At the transition-state theory on rev-vdW-DF2//r²SCAN+rVV10 level, MoCl5 adsorbed on a full inhibitor layer of CF3C2H4SH (bound by CF3C2H4SH + NH2* → C3H4SF3* + NH3; 3.4 per nm²) on amorphous Si3N4 with 4.3 NH2 and 4.3 NH per nm² (1.16 nm² cell, gas at 10 Pa) (remark: not checked against measurements; one patch of a glass that a learned potential made; the slab has a lower form; with estimated vibrations) shows a log10 of the equilibrium fractional coverage by the intact molecule, ignoring reactions (400 °C) of -9.7.

At the transition-state theory on r²SCAN+rVV10 level, tricarbonyl(trimethylenemethane)ruthenium adsorbed on a full inhibitor layer of methanethiol (bound by MeSH → CH3S* + ½ H2; 6.2 per nm²) on clean TiN(100) (in-plane cell area 1.78 nm², pressure of the gas 10 Pa) (remark: not checked against measurements; with estimated vibrations) shows a log10 of the equilibrium fractional coverage by the intact molecule, ignoring reactions (250 °C) of -9.9.

According to transition-state theory on r²SCAN+rVV10, HfCl4 adsorbed on a full inhibitor layer of acetylacetone (enol) (bound by Hacac + OH* → C5H7O2* + H2O; 3.1 per nm²), less one molecule per cell, on a-Ta₂O₅ with a surface OH coverage of 4.7 per nm² (in-plane cell area 1.27 nm², pressure of the gas 10 Pa) (remark: not checked against measurements; one patch of a glass that a learned potential made; the slab has a lower form; with estimated vibrations) has a log10 of the equilibrium fractional coverage by the intact molecule, ignoring reactions (250 °C) of 0.0.

According to transition-state theory on optB88-vdW//r²SCAN+rVV10, MoO2Cl2 adsorbed on a full inhibitor layer of diethyl sulfide (bound by Et2S → C2H5S* + C2H5*; 2.6 per nm²), less one molecule per cell, on bare Mo(110) surface (in-plane cell area 1.54 nm², pressure of the gas 10 Pa) (remark: not checked against measurements; the reference layer relaxed to a lower form; with estimated vibrations) has a log10 of the equilibrium fractional coverage by the intact molecule, ignoring reactions (400 °C) of 0.0.

According to transition-state theory on ωB97M-V//r²SCAN+rVV10, SnCl4 adsorbed on a-SiO₂ with a surface OH coverage of 4.1 per nm² (in-plane cell area 1.45 nm², pressure of the gas 10 Pa) (remark: not checked against measurements; one patch of a glass that a learned potential made; the slab has a lower form) has a log10 of the equilibrium fractional coverage by the intact molecule, ignoring reactions (250 °C) of -6.0.

At the transition-state theory on r²SCAN+rVV10 level, tetrakis(tert-butoxo)hafnium adsorbed on a full inhibitor layer of pyridine (bound by pyridine → pyridine*; 2.5 per nm²), less one molecule per cell, on bare Ru(0001) (1.57 nm² cell, gas at 10 Pa) (remark: not checked against measurements; with estimated vibrations) shows a log10 of the equilibrium fractional coverage by the intact molecule, ignoring reactions (250 °C) of -6.1.

At the transition-state theory on HSE06-D3(BJ)//r²SCAN+rVV10 level, MoOF4 adsorbed on a-Al₂O₃ with a surface OH coverage of 7.2 per nm² (in-plane cell area 1.11 nm², pressure of the gas 10 Pa) (remark: not checked against measurements; one patch of a glass that a learned potential made; the reference surface relaxed to a lower form; the slab has a lower form) shows a log10 of the equilibrium fractional coverage by the intact molecule, ignoring reactions (250 °C) of 0.0.

According to transition-state theory on r²SCAN+rVV10, MoOF4 adsorbed on a full inhibitor layer of acetic acid (bound by AcOH → C2H3O2* + ½ H2; 7.4 per nm²), less one molecule per cell, on bare W(110) surface (in-plane cell area 1.48 nm², pressure of the gas 10 Pa) (remark: not checked against measurements; the inhibitors move aside, over an unknown barrier; with estimated vibrations) has a log10 of the equilibrium fractional coverage by the intact molecule, ignoring reactions (400 °C) of 0.0.

According to transition-state theory on ωB97M-V//r²SCAN+rVV10, HfCl4 adsorbed on a full inhibitor layer of bis(dimethylamino)dimethylsilane (bound by SiMe2(NMe2)2 + H* → SiC4H12N* + C2H7N; 1.7 per nm²) on a-HfO₂ with a surface OH coverage of 6.7 per nm² (in-plane cell area 1.19 nm², pressure of the gas 10 Pa) (remark: not checked against measurements; one patch of a glass that a learned potential made; with estimated vibrations) has a log10 of the equilibrium fractional coverage by the intact molecule, ignoring reactions (250 °C) of 0.0.

According to transition-state theory on rev-vdW-DF2//r²SCAN+rVV10, H2O adsorbed on a full inhibitor layer of (dimethylamino)trimethylsilane (bound by SiMe3(NMe2) + H* → SiC3H9* + C2H7N; 3.4 per nm²) on a-TiO₂ with a surface OH coverage of 4.1 per nm² (in-plane cell area 1.46 nm², pressure of the gas 10 Pa) (remark: r2SCAN+rVV10 missed its lab check on layers' densities and losses; one patch of a glass that a learned potential made) has a log10 of the equilibrium fractional coverage by the intact molecule, ignoring reactions (250 °C) of -7.7.

At the transition-state theory on optB88-vdW//r²SCAN+rVV10 level, bis(ethylcyclopentadienyl)ruthenium adsorbed on a full inhibitor layer of CF3COOH (bound by CF3COOH → C2O2F3* + ½ H2; 6.1 per nm²) on bare Cu(111) surface (in-plane cell area 1.48 nm², pressure of the gas 10 Pa) (remark: not checked against measurements; the adsorbed precursor is ionized, so this holds only at about one per cell; with estimated vibrations) shows a log10 of the equilibrium fractional coverage by the intact molecule, ignoring reactions (250 °C) of -3.4.